intermetallic SrCd2Pt (space group Cmcm) by PBEsol -> calculated bandgap energy 0.0 eV
intermetallic TiSn2 (space group Fddd) by HSEsol -> calculated bandgap energy 0.0 eV
Lu3FeO6 (lutetium iron oxide) (space group Cmc2_1) by r²SCAN -> calculated bandgap energy 2.2 eV
Ga2AlPAs2 (space group Imm2), -3% biaxial strain in the (010) plane, other dimensions held by PBEsol -> calculated bandgap energy 0.9 eV